Computed values

crystal & symmetry & case & theory & remark & result \\
\hline
Mo8 Ti1(110) surface & I4/mmm, no. 139 & 13.3 Å film & HSE06 hybrid DFT & doubtful: it includes the strain energy of another functional's geometry & specific surface energy 3.22 J/m2 \\
Mg1 Ta1 Ti1 & P4/nmm, no. 129 & Mo on the Ta site, 1 in 8 & HSE12 & - & electronic DOS in a window of about ±0.4 eV centered on the Fermi energy 0.538 states/eV per atom \\
Co2 F6 Ra1 & P$\bar{3}$1m, no. 162 & - & TASK & - & largest on-site spin moment 2.799 μB \\
N1 Pu1 Te1 & P4/nmm, no. 129 & neutral missing Te atom, 24-atom cell, from the pure elements & r2SCAN+D3(BJ) & - & E$_{form}$ 0.68 eV \\
Cr1 O4 Sc1 Zn1 & Imma, no. 74 & neutral missing Zn atom, 28-atom cell & r2SCAN+rVV10 & - & cell spin magnetic moment 0.000 μB \\
Mo2 Ti1(11$\bar{2}$0) surface & P$\bar{3}$m1, no. 164 & 8.8 Å film & r2SCAN meta-GGA & - & E$_{vac}$ − E$_F$ 4.43 eV \\
SrCa2TeO6 & R-3 & F substituting for O, 1 in 18 & r2SCAN meta-GGA & - & theoretical max. energy gap near E$_F$ 1.870 eV; theoretical energy of the lowest unoccupied state relative to the highest occupied state 0.918 eV \\
LaFeO3 & R-3c & (11-20) surface, 10.9 Å film & DFT (PBEsol) & - & magnetization M 0.65 μB/atom \\